First-principles data

rock-salt silver monochloride (311) (top layer half a plane of Cl, then Ag, from the bulk band edges) was studied in HSE06, where its ionization potential equals 6.7 eV. As measured, AgCl (Fm-3m) has an ionisation energy of 6 eV (photoemission threshold). Within r2SCAN+rVV10, α-diarsenic tritelluride (100) (top layer Te, then As, from the bulk band edges) is found to have an ionization potential of 4.8 eV. The (112) surface of Bi14MoO24 (P1) (ending in BiO over Bi2O2 and BiO3, from the bulk band edges) was studied in r2SCAN, where its ionization potential equals 5.4 eV. Within HSE06, Ge4Se3S (1-12) (P-1) (top layer SeS, then 2 Se and 4 Ge, from the bulk band edges) is found to have an ionization potential of 5.5 eV. Within r2SCAN, a (110) slab of LiAsO3 (lithium metaarsenate) (C2/c) (top layer O (out of AsO2), then AsO (out of AsO2) and O, from the bulk band edges) is found to have an ionization potential of 10.1 eV. HfZr3O8 (112) (I-42m) (top layer 2 O, then 2 O and HfZr3, from the bulk band edges) was studied in HSE06, where its ionization potential equals 8.2 eV. The (101) surface of BaBiO2Cl (Cmcm) (ending in 0.5 Cl (out of BaBiCl) over O, BaBiCl0.5 (out of BaBiCl) and O, from the bulk band edges) was studied in HSE06, where its ionization potential equals 6.4 eV. Mg3HgTe4 (100) (P-43m) (top layer half a plane of MgHg, then 2 Te, from the bulk band edges) was studied in HSE06, where its ionization potential equals 6.9 eV. Within r2SCAN, the (101) surface of Ti2Pd2InBi (I-42d) (ending in TiBi over Pd and TiIn, from the bulk band edges) is found to have an ionization potential of 4.2 eV. The (10-10) surface of Cu6GeWS8 (P63mc) (ending in half a plane of Cu4S4 over CuWS2, from the bulk band edges) was studied in HSE06, where its ionization potential equals 5.4 eV. hexagonal tungstia (10-10) (P6/mmm) (top layer half a plane of WO, then 2 O, from the bulk band edges) was studied in r2SCAN, where its ionization potential equals 8.3 eV. Hf3SiO8 (110) (P-43m) (top layer HfSiO4, then 2 O, from the bulk band edges) was studied in r2SCAN, where its ionization potential equals 7.1 eV.